Computed values

monoclinic Ac2NiScO6 [C2/m] was studied in r2SCAN+U, where its energy above hull equals 36 meV/atom, its density equals 8.45 g/cm³ and its formation energy with spin-orbit coupling equals -3.156 eV/atom.